crystal & system & method & remark & result \\
\hline
Ti on Si's site with added H near the interface of nitrided SiO2 on the polar faces of 4H-SiC & depth 3.1 Å into 4H-SiC measured from interface 1, the (0001) Si face of 4H-SiC facing nitrided SiO$_{2}$ & TASK & one site in one model; its depth differs with its charge; not checked against measurements & transition level above valence band of 4H-SiC (+1/-1) 0.99 eV \\
interstitial C near the interface of Al2O3 on 4H-SiC(0001) & 4.4 Å into the amorphous Al2O3 from interface 2, the C face, (000-1), of 4H-SiC against Al2O3, bonded to 1 Al + 2 O at charge +2, bonded to 3 Al + 1 O at charge -2 & HSE & one site in one model; a metastable level; includes a wider rearrangement of the stack; not converged with the cell's size; this method missed its lab check & transition level above valence band of 4H-SiC (+2/+1) 2.06 eV; transition level below conduction band of 4H-SiC (+2/+1) 1.08 eV; transition level above valence band of amorphous Al2O3 (+2/+1) 4.10 eV; transition level below conduction band of amorphous Al2O3 (+2/+1) 1.34 eV; transition level above valence band of 4H-SiC (+1/0) 0.95 eV; transition level below conduction band of 4H-SiC (+1/0) 2.18 eV \\